Simulation summary

gas-phase reaction SnMe3(Me-amd) → SnMe2(Me-amd) + Me, Me-amd: N,N'-dimethylacetamidinato by CCSD(T)//PBE0-D3(BJ) -> bond dissociation enthalpy, ΔH_298 287.7 kJ/mol
the aqueous cleavage of the Si-O bond of Si(OSiH3)F2-OSiH3 (a cluster model of SiO2) by two HF, 3 further explicit waters, etchant at 1 mol/L, its parts already together, associative path by ωB97M-V/SMD//B3LYP-D4 (remark: this method missed its lab check; in ωB97M-V/SMD it lies below a neighboring minimum, so is no barrier from that side) -> ΔG(TS2, 2 H transfers) vs. separated reactants at 25 °C 39.8 kJ/mol
Mo atom inserted into amorphous Ta4N, relaxed from the largest voids, site-averaged by PBEsol on r²SCAN geometries (remark: not checked against measurements; a learned potential made the glass) -> insertion energy relative to bulk Mo 0.35 eV
gas-phase reaction Ca(thd)2 → Ca(thd) + thd, thd: 2,2,6,6-tetramethyl-3,5-heptanedionato by PBE0-D3(BJ) -> R(Ca-O_LG) in the reactant, LG = leaving group 2.214 Å, total Wiberg-Mayer bond order to the dissociating ligand 0.33, total Bader charge of the departing ligand in the reactant complex -0.83 e, electronic dissociation energy with fragments kept at their geometries in the reactant 561 kJ/mol
(10-13) TB in MoP (WC structure) by DFT (r2SCAN) (remark: not checked against measurements) -> GBE 1.444 J m⁻², excess volume per unit interface area 0.39 Å
clean TiN(100) surface, reaction Ru(EtCp)(dmpd) → Ru(EtCp)* + dmpd* (Ru(EtCp)(dmpd) = (2,4-dimethylpentadienyl)(ethylcyclopentadienyl)ruthenium) at a full inhibitor layer of pyridine (bound by pyridine → C5H4N* + ½ H2; 4.5 per nm²), 1.78 nm² surface unit cell by rev-vdW-DF2//r²SCAN+rVV10 (remark: not checked against measurements; from a constrained structure, not a true saddle; its electronic state is in doubt) -> energy of the transition state with respect to the separated reactants 8.67 eV, ΔE‡ (from the adsorbed state) 9.22 eV, change in transition-state energy on inhibition, inhibited minus uninhibited, most favourable site on each surface 8.30 eV
gas-phase ion-pair formation e⁻ + ScEtCl2 → ScCl2⁻ + C2H5⁺ + e⁻ by ωB97M-V//ωB97X-D3(BJ) (remark: not checked against measurements) -> thermochemical threshold at 0 K 9.28 eV
Hf0.5Zr0.5O2:Ce (Pca2₁, Ce on 6.25% of cation sites), zero stress, single Hf15Zr15Ce2O64 SQS cell, homogeneous polarization switching with polar and spacer layers interchanged by DFT-PBEsol (remark: not checked against measurements; another path to the same state is lower) -> barrier height for polarization switching 89.9 meV per formula unit
hafnium disilicide (HfSi2) (space group #63), Si_i by RPBE (remark: the same calculation in r2SCAN missed its lab check on diffusion in compounds) -> activation energy for migration along [100] 0.71 eV, Ea for diffusion ∥ a, including the formation energy, stoichiometric material at 300 °C 4.00 eV, migration barrier along b 1.25 eV, activation energy for diffusion along b (formation + migration), stoichiometric crystal at 300 °C 4.55 eV, migration energy along the c axis 0.71 eV, defect formation energy plus migration barrier along the c axis, stoichiometric crystal at 300 °C 4.01 eV
a-InGaO (In:Ga = 1:2), In atom (neighbours O at 2.15, 2.15, 2.16, 2.20, 2.21 and 2.63 Å; nearest metal Ga at 3.13 Å; 4.08 Å from the defect) at an O vacancy holding one H (charge 0; as H on metal; the missing O was bonded to 2 In and 1 Ga; nearest metals Ga at 1.6 Å, In at 2.2 Å, In at 2.7 Å, Ga at 3.1 Å and Ga at 3.4 Å) by HSE06 on r²SCAN geometries (remark: not checked against measurements; a learned potential made the glass; this method's Ga and In couplings were 30 to 70% too small in two measured radicals; the isotropic part lacks core polarization; this form is never the stable one in HSE06) -> ¹¹⁵In hyperfine tensor average (Axx + Ayy + Azz)/3 122 MHz, principal value of A(¹¹⁵In) with the smallest magnitude 118 MHz, ¹¹⁵In hyperfine coupling tensor principal component (intermediate in magnitude) 119 MHz, A_max(¹¹⁵In) (hyperfine principal value of largest magnitude) 128 MHz
gaseous Hf(NEtMe)4, name: tetrakis(ethylmethylamido)hafnium (TEMAH) by PBE0-D3(BJ)//ωB97X-D3(BJ) (remark: not checked against measurements) -> VIE 6.93 eV, adiabatic ionization potential 6.66 eV
clean Si(001) 2×1, reaction AsH3(g) → AsH2* + H* (dissociative adsorption; AsH2 goes to the Ga atom and H to the Si atom) at the two atoms of one dimer (bare Si and bare Ga), surface cell area 2.36 nm² by rev-vdW-DF2//r²SCAN+rVV10 (remark: not checked against measurements) -> E_rxn (product vs. separated reactants) -1.59 eV
a-InZnO (In:Zn = 1:2), In atom (neighbours O at 2.09, 2.15, 2.20, 2.25, 2.33 and 2.35 Å; nearest metal Zn at 3.20 Å; 3.96 Å from the defect) at interstitial H (charge 0; as H on metal; nearest metals Zn at 1.8 Å, Zn at 2.0 Å, In at 2.2 Å, Zn at 3.1 Å and Zn at 3.1 Å) by LAK on r²SCAN geometries (remark: a learned potential made the glass; the structure isn't a minimum in HSE06; this form is never the stable one in HSE06) -> s-channel spin population in the atom's projector augmented-wave sphere -0.002 electrons, p-orbital spin population in the atom's PAW sphere -0.002 electrons, local d spin magnetization in the PAW sphere 0.001 electrons
a-In–Ga–Zn–O with cation ratio In:Ga:Zn = 1:2:1, O atom (bonded to 2 In and 2 Ga; 3.16 Å from the defect) at an O vacancy (charge +2; the missing O was bonded to 3 Ga; nearest metals Ga at 2.5 Å, Ga at 2.6 Å, Ga at 2.8 Å, Zn at 3.5 Å and Ga at 3.6 Å) by HSE06 on r²SCAN geometries (remark: such values missed their lab check; a learned potential made the glass; includes a lasting rearrangement of the glass) -> ¹⁷O quadrupole coupling C_Q (eQV_zz/h) -2.65 MHz
gaseous Mn(OH)2, name: dihydroxomanganese by ωB97M-V//ωB97X-D3(BJ) -> cation relaxation energy (E_relaxed − E_neutral geometry) -0.73 eV, anion relaxation energy (E_relaxed − E_neutral geometry) -0.13 eV
magnesium oxide (MgO), H_i, charge +1, C3v symmetry, atom: the defect's H, with 1 O and 3 Mg as neighbours by DFT (r2SCAN) -> Einstein frequency along the stiffest axis (all other atoms fixed) 3345 cm⁻¹, single-atom vibrational frequency along the axis of intermediate stiffness with all other atoms frozen 1077 cm⁻¹, single-atom vibrational frequency in the softest direction with all other atoms frozen 1075 cm⁻¹
aluminum nitride (AlN), O_N, defect charge +1, concentration 1e20 cm⁻³, carrier-phonon scattering not included by PBEsol (partly with r²SCAN force constants) + T-matrix and Boltzmann transport (remark: the same calculation in r2SCAN missed its lab check on dopants that give free carriers; the defect's scattering is probably a little low) -> phonon thermal conductivity normal to the c-axis at 300 K 280 W m-1 K-1, lattice thermal conductivity along the c axis at 300 K 254 W m-1 K-1
In adatom on a free-standing h-BN monolayer with a 21.8° 5-7 grain boundary with B-B bonds, at the first-order saddle point of the penetration path by r²SCAN+rVV10 -> sheet distortion energy (E_dist) 7.93 eV
gaseous YCp3(SMe2) by PBE0-D3(BJ) -> minimum Y-C distance from the central atom to a ligand 2.684 Å, largest Y-C separation between central Y and a ligand C 2.733 Å, d(Y-S), centre to ligand 2.901 Å, intrinsic atomic orbital charge on the central Y 1.11 e, Bader charge of the central Y atom 1.93 e
Zr2Al (space group #140) by LAK (remark: not checked against measurements) -> SF, summed over both spins 22.4 Å⁻², vF (Fermi-surface average) 3.92 ×10⁵ m/s, density of states at the Fermi level 0.836 states/(eV atom)
gaseous SiPhCl3⁺, doublet, cation of: trichloro(phenyl)silane by ωB97X-D3(BJ) -> E_ZPE 2.589 eV
Gd-doped wurtzite GaN with Gd on 8.33% of cation sites, (0001) thin film under 0% biaxial strain, one quasirandom Ga44Gd4N48 supercell by r²SCAN+rVV10 -> average AIM (Bader) charge of Ga 1.65 e, average AIM (Bader) charge of Gd 1.90 e, average AIM (Bader) charge of N -1.67 e
NH_S in free-standing monolayer 1T-SnS2 by rev-vdW-DF2 (remark: such values missed their lab check) -> E(2+/0) - E_VBM -0.43 eV, E_CBM - E(2+/0) 1.91 eV, position of the +2/0 defect transition level relative to E_vac -7.37 eV
adlayer of atomic Si on Si-terminated HfSi(210) (axes b < c < a), 1.07 nm² surface supercell by optB88-vdW//rev-vdW-DF2 (remark: not checked against measurements; lies above a mixture of thinner and denser layers in rev-vdW-DF2) -> adlayer formation energy per adsorbate at 3.7/nm², with gaseous SiH4 and H2 as reference states -0.06 eV, adlayer formation energy per adsorbate at 5.6/nm², with gaseous SiH4 and H2 as reference states -0.04 eV, adlayer formation energy per adsorbate at 7.5/nm², with gaseous SiH4 and H2 as reference states -0.07 eV, adlayer formation energy per adsorbate at 9.4/nm², with gaseous SiH4 and H2 as reference states -0.11 eV, adlayer formation energy per adsorbate at 11.2/nm², with gaseous SiH4 and H2 as reference states -0.12 eV, adlayer formation energy per adsorbate at 13.1/nm², with gaseous SiH4 and H2 as reference states -0.13 eV
transition state of the gas-phase abstraction Ni(EtCp)2 + H → Ni(cyclo[C(CH2CH2)CHCHCHCH])(EtCp) + H2, doublet-state reaction by ωB97X-D3(BJ) (remark: spin-contaminated) -> imag. freq. (abs. value) 1328 cm⁻¹, Hirshfeld charge of the first reactant fragment 0.03 e, net spin population (α − β) on the first reactant moiety 1.36
gas-phase negative-ion formation process LiI + e⁻ → I + Li⁻ by CCSD(T)//ωB97X-D3(BJ) (remark: not checked against measurements) -> thermochemical threshold at 0 K 2.87 eV
amorphous SiO2 (4.1 OH/nm²), etch step (*O)3Si(OH) + HF(g) + H2O(g) → (*O)3SiF + H2O(g) + H2O(g) (HF replacing OH, with H2O as the proton's relay), Si site with initial Si–O bond lengths of 1.59, 1.61, 1.64 and 1.65 Å, cell area 1.45 nm² by ωB97M-V//r²SCAN+rVV10 (remark: r2SCAN+rVV10 missed its lab check on barriers; one patch of a glass that a learned potential made; one site of one small amorphous model; the surface is metastable, as it has a lower form) -> ΔE‡ relative to the adsorbed state 1.23 eV, ETS − E_separated reactants 0.03 eV, energy barrier of the back reaction from an intermediate 1.03 eV
indium phosphide (InP), Ti_In, defect charge +1, concentration 1e20 cm⁻³, carrier-phonon scattering not included by PBEsol (partly with r²SCAN force constants) + T-matrix and Boltzmann transport (remark: the same calculation in r2SCAN missed its lab check on dopants that give free carriers) -> κL (300 K, defect mass perturbation only) 33.2 W m-1 K-1
OH-terminated amorphous Al2O3 (7.2 OH nm⁻²), reaction Mo(cht)(CO)3 → Mo(cht)(CO)2* + CO (Mo(cht)(CO)3 = tricarbonyl(cycloheptatriene)molybdenum) at a full inhibitor layer of acetylacetone (enol) (bound by Hacac + OH* → C5H7O2* + H2O; 3.6 per nm²), less one molecule per cell,, 1.11 nm² surface unit cell by r²SCAN+rVV10 (remark: not checked against measurements; one patch of a glass that a learned potential made; the slab has a lower form) -> reaction energy from the separated reactants to the adsorbed products 1.84 eV, reaction energy to the fully separated products, referenced to the separated reactants 1.76 eV
molybdenum disilicide (MoSi2) (space group #139), Au diffusion by exchange with a vacancy, substitutional on the Mo site, paired with a Mo vacancy, chemical potentials limited by the elemental phases or spontaneous vacancy formation, competing compounds neglected by RPBE on r²SCAN geometries (remark: the same calculation in r2SCAN missed its lab check; may not be converged with the cell's size; an upper bound; diffusion in real samples may be far faster) -> Mo-rich activation energy for diffusion via equilibrium vacancies 9.02 eV, Si-rich activation energy for diffusion via equilibrium vacancies 7.64 eV
bare Ru(0001) slab, C atom (in C2H5; bonded to 2 H and C, and to 3 Ru of the surface) of the adsorbed product of the step ZnEt2 → ZnEt* + Et*, surface coverage 0.99 nm⁻² by r²SCAN ΔSCF on r²SCAN+rVV10 geometries (remark: not checked against measurements; the product may have lower forms) -> C 1s core-electron binding energy shift (ΔCEBE) from C bonded to 3 H and C in an isolated ZnEt2 molecule, with the adsorbate-free slab's work function added -0.96 eV, initial-state part of the C 1s shift (relative to C bonded to 3 H and C in gaseous ZnEt2, after adding the adsorbate-free surface's work function) 2.78 eV, final-state (screening) part of the C 1s shift (relative to C bonded to 3 H and C in gaseous ZnEt2, after adding the adsorbate-free surface's work function) -3.74 eV
adsorbate-free Co(0001) surface, ordered monolayer of the sulfonic acid C12H26O3S (R-SO3H → RSO3* + ½ H2, R = dodecyl), 3.81 × 10¹⁴ molecules/cm², 1 per cell by rev-vdW-DF2 (remark: this kind of calculation missed its lab check; such changes were mostly too negative) -> overlayer-induced change in work function ΔW -0.53 eV